First-principles data

Q: What does r2SCAN meta-GGA give for orthorhombic CoIr$_{5}$ (space group Amm2)?
A: The d$_{NN}$(Co–Ir) is 2.64 angstrom and the shortest Ir–Ir bond length is 2.65 angstrom.

Task: estimate the r2SCAN meta-GGA result for orthorhombic Pd$_{5}$Cu$_{6}$Au (space group Cmmm).
Answer: volume per atom 13.4 Å³ per atom

Task: estimate the r2SCAN meta-GGA result for cubic SrCeF$_{6}$ (space group Fm$\bar{3}$m).
Answer: calculated min. direct gap 3.60 eV

Task: estimate the r2SCAN meta-GGA result for monoclinic La$_{4}$Rh$_{2}$Au$_{5}$ (space group P2/m).
Answer: C$_{abs}$/V of a small sphere in water (400–700 nm) 17 μm²/μm³ and C$_{abs}$/V of a small sphere in water (700–1350 nm) 6.4 μm²/μm³

Task: estimate the r2SCAN meta-GGA result for orthorhombic Sc$_{4}$AsS$_{2}$ (space group Cmcm).
Answer: product of resistivity and electron mean free path along the least favourable axis 33.4 ×10⁻¹⁶ Ω m²

Q: What does r2SCAN meta-GGA give for trigonal ordered K$_{1.5}$Li$_{0.5}$ZnF$_{4}$ (space group P$\bar{3}$m1)?
A: The hole effective mass m$_{h}$* in the (001) plane is 5.1 m₀.

Q: What does r²SCAN shifted to the HSE06 gap give for monoclinic TlBa$_{2}$NpO$_{6}$ (space group C2/m)?
A: The 589 nm index of refraction with vibration direction approximately normal to (100) is 2.27, the b-axis refractive index at 589 nm is 2.28 and the principal refractive index at 589 nm (axis inclined 3° to c) is 2.32.

Task: estimate the r²SCAN+SOC result for rhombohedral YAg$_{2}$IO$_{6}$ (space group R$\bar{3}$).
Answer: valence-band spin splitting Δ$_{v}$ 0.00 meV, valence-band spin-splitting constant 0.00 eV Å, conduction-band spin splitting 0.00 meV and spin-splitting strength α in the conduction band 0.00 eV Å

Task: estimate the r²SCAN+rVV10 result for orthorhombic Sr$_{5}$In$_{2}$Bi$_{6}$ (space group Pbam).
Answer: stiffness coefficient c$_{11}$ 53.0 GPa, stiffness coefficient c$_{12}$ 15.3 GPa, stiffness coefficient c$_{13}$ 23.8 GPa, stiffness coefficient c$_{22}$ 61.6 GPa, stiffness coefficient c$_{23}$ 19.7 GPa and stiffness coefficient c$_{33}$ 65.5 GPa

Q: What does r²SCAN+rVV10 shifted to the HSE06 gap give for hexagonal manganese disulfide (MnS$_{2}$) (space group P6$_{3}$mc)?
A: The calculated absorption onset relative to the band gap is 0.41 eV, the photon energy at which the direct absorption coefficient reaches 10 μm⁻¹ is 1.44 eV, the absorption coefficient at 589 nm from direct transitions is 29 per μm and the photovoltaic efficiency limit of a 0.5 μm film from direct optical transitions is 17.7 %.

Q: What does HSE06 hybrid DFT give for monoclinic Fe$_{2}$Mo$_{2}$O$_{7}$(SeO$_{3}$)$_{2}$·H$_{2}$O (space group C2/c)?
A: The calculated band gap is 3.55 eV.

Task: estimate the r²SCAN+U result for triclinic Mn$_{3}$Fe$_{2}$Ti(PO$_{4}$)$_{6}$ (space group P1).
Answer: electron effective mass 1.40 m₀